Computed values

Q: What does HSE06 with spin-orbit coupling give for Cs2NaAcI6 (R-3)?
A: The excess of the least direct gap over the band gap by HSE06 with spin-orbit coupling is 0.00 eV and the narrowing of HSE06's band gap by spin-orbit coupling is 0.30 eV.

Task: estimate the HSE06 with spin-orbit coupling result for Cu2SiTe3 (C222_1).
Answer: excess of the least direct gap over the band gap by HSE06 with spin-orbit coupling 0.02 eV and narrowing of HSE06's band gap by spin-orbit coupling 0.24 eV

Task: estimate the HSE06 with spin-orbit coupling result for cubic PbZrO3 (Pm-3m).
Answer: excess of the least direct gap over the band gap by HSE06 with spin-orbit coupling 0.00 eV and narrowing of HSE06's band gap by spin-orbit coupling 0.38 eV

Q: What does HSE06 with spin-orbit coupling give for PbBi2S4 (R-3m)?
A: The excess of the least direct gap over the band gap by HSE06 with spin-orbit coupling is 0.00 eV and the narrowing of HSE06's band gap by spin-orbit coupling is 0.63 eV.

Task: estimate the HSE06 with spin-orbit coupling result for AcNbO4 (I4_1/a).
Answer: excess of the least direct gap over the band gap by HSE06 with spin-orbit coupling 0.06 eV and narrowing of HSE06's band gap by spin-orbit coupling 0.04 eV